Calculated properties

Crystal & Symmetry & Case & Functional & Result & expt. \\
\hline
anatase-type SnO2 & I41/amd & - & hybrid DFT (HSE06) & theoretical Eg 3.41 eV & SnO2 (phase not stated): band gap 3.5 eV (before swift heavy ion irradiation) \\
LaCeIr2Ga6 & Amm2 & -1% biaxial strain in the (001) plane & DFT (PBEsol) & electronic DOS in a window of about ±0.2 eV centered on the Fermi energy 0.928 states/eV per atom; ΔE vs. the undeformed cell 1.081 meV/atom; average of the two in-plane principal stresses (tension taken as positive) -1.046 GPa & - \\
tetragonal BaCo2Sb2 & I4/mmm & on the lattice of BaRh2Sb2 & TM & electronic DOS in a window of about ±0.2 eV centered on the Fermi energy 0.719 states/eV per atom; near-EF spin polarization 19.26 %; largest local spin magnetic moment μ_spin 0.622 Bohr magnetons & - \\
rhombohedral ordered PbMgS1.5Se0.5 & R-3m & - & hybrid DFT (HSE06) & mean atomic volume 22.6 A^3/atom & - \\
rhombohedral LaAg2Zn & R-3m & - & hybrid DFT (HSE06) & electronic DOS in a window of about ±0.2 eV centered on the Fermi energy 0.634 states/eV per atom; ⟨vF⟩ 5.386 10⁵ m/s & - \\
cubic Mg3Ga & Pm-3m & - & MS1 & mean atomic volume 20.6 A^3/atom & - \\
orthorhombic barium azide (BaN6) & Fddd & - & DFT (PBEsol) & Debye temperature from elastic wave velocities 254.4 K & - \\
tetragonal In5GaAs6 & P-4m2 & on the lattice of In5GaP6 & hybrid DFT (HSE06) & theoretical Eg 1.13 eV & - \\